Calculated properties

ordered ZnAl0.75Ga0.25AsO (space group P1) by HLE16 => mean electronic relative permittivity 6.611, long-wavelength refractive index (mean over directions) 2.571
Sr3PbSe4 (space group P4/mmm), (001) plane strained biaxially by +0.5% by DFT (PBEsol) (remark: doubtful) => mean electronic relative permittivity 8.041, long-wavelength refractive index (mean over directions) 2.836
Ca2ZnWO6 (space group I4/m) by HLE16 => mean electronic relative permittivity 4.264, long-wavelength refractive index (mean over directions) 2.065
RbCdIrCl6 (space group P312) by DFT (PBEsol) => mean electronic relative permittivity 3.220, long-wavelength refractive index (mean over directions) 1.794, birefringence (extraordinary less ordinary index) -0.236